DFT results

Q: What does r2SCAN give for CuIr$_{3}$Zr$_{2}$Si$_{4}$ (P$\bar{4}$m2, #115) (+3% biaxial strain parallel to (001))?
A: The strain perpendicular to the (001) plane is -4.253 %.

Q: What does r2SCAN give for Pd$_{6}$SbTe$_{2}$ (I4mm, #107) (+1% biaxial strain parallel to (001))?
A: The strain perpendicular to the (001) plane is -1.231 %.